First-principles data

We ran PET-OMAD-S+D3(BJ) (machine-learned potential) on tetragonal AgHg2GaTe4 [I-42m, #121] (+1.2% biaxial strain in the (001) plane) and found that its energy relative to the unstrained cell is 1.040 meV/atom and its mean in-plane stress, positive in tension is 0.432 GPa. When rhombohedral Ga4AlN2As3 [R3m, #160] is calculated with DFT (PBEsol), the formation energy is -0.15 eV per atom. We ran DFT (PBEsol) on trigonal CaPbSeO6 [P312, #149] and found that its lowest optical phonon at the zone centre (negative if imaginary) is 73.55 cm⁻¹, its mean electronic relative permittivity is 4.347, its long-wavelength refractive index (mean over directions) is 2.085 and its birefringence (extraordinary less ordinary index) is -0.340. When monoclinic InGa3P2Sb2 [Pm, #6] is calculated with HSE06 hybrid DFT, the formation energy is -0.25 eV per atom.